Compound	Symmetry	Case	Functional	Remark	Result
YNi3ZnAl	P2/m	on the lattice of CaNi3ZnAl	HSE06 hybrid DFT	-	near-Fermi-level density of states (DOS, window half-width ≈ 0.2 eV) 0.466 states/eV per atom
Au3 Ca2 Pt1	R-3m	lattice fixed to that of Ca2PtNi3	DFT-LDA	-	near-Fermi-level density of states (DOS, window half-width ≈ 0.2 eV) 0.435 states/eV per atom
SrAuSn	P4/nmm	on the lattice of SrRhSn	BEEF-vdW	doubtful: the average over energy may be far from the value at the Fermi level itself, and can even change the other way	near-Fermi-level density of states (DOS, window half-width ≈ 0.2 eV) 0.676 states/eV per atom
ordered IrIn0.2Al0.8	P4/mmm	-	DFT (PBEsol)	-	near-Fermi-level density of states (DOS, window half-width ≈ 0.2 eV) 0.240 states/eV per atom; Hill shear modulus 110.2 GPa; modulus of elasticity (Hill average) 285.2 GPa; single-crystal elastic constant C11 401.0 GPa; single-crystal elastic constant C12 132.3 GPa; single-crystal elastic constant C13 169.6 GPa